Cu substituting for Mo at the (211) twin boundary in C11b MoSi2, substituting on the most open Mo site, one solute atom per 0.85 nm² / r2SCAN (remark: not checked against measurements) / E_seg relative to a substitutional site in bulk MoSi₂ (negative if bound) -0.62 eV